Computed values

We ran r2SCAN + T-matrix on Be_C in 3C-SiC (charge q = 0, 2S = 2) (remark: not checked against measurements; leaves out scattering by the defect's spin or reorientation) and found that its lowest resonance frequency of phonon scattering from scattering phase shifts, sharp and broad resonances alike is 4.9 THz. When the gas-phase abstraction SiH(N(CH3)2)3 + Br → SiH(N(CH2)(CH3))(N(CH3)2)2 + HBr is calculated with PBE0-D3(BJ)//ωB97X-D3(BJ), the H(products) − H(reactants) at 298 K is 8.5 kJ/mol. When an O atom (bonded to 1 In and 2 Ga; 2.95 Å from the defect) at an O vacancy (charge 0; the missing O was bonded to 3 Ga; nearest metals Ga at 1.2 Å, Ga at 1.7 Å, Ga at 3.0 Å, Zn at 3.1 Å and Ga at 3.5 Å) in a-In–Ga–Zn–O with cation ratio In:Ga:Zn = 1:4:1 is calculated with LAK on r2SCAN geometries (remark: such values missed their lab check; a learned potential made the glass), the NQCC C_Q for ¹⁷O is 2.50 MHz. We ran DFT-r2SCAN on a Ga atom (with a share of the trapped electrons; neighbours O at 1.82, 1.87 and 1.99 Å; nearest metal Zn at 2.62 Å; 1.5 Å from the defect) at an O vacancy with one H 2.2 Å away (charge -1; as H on metal; the missing O was bonded to 1 Ga and 3 Zn; the metals nearest to the vacant site are Ga at 1.5 Å, Zn at 1.7 Å, Zn at 1.8 Å, Zn at 2.0 Å and Ga at 3.3 Å) in gallium zinc oxide (amorphous, 1 Ga per 1 Zn) (remark: a learned potential made the glass; metals trap two of the electrons) and found that its Δns in the atomic sphere relative to the same atom without the defect is 0.09.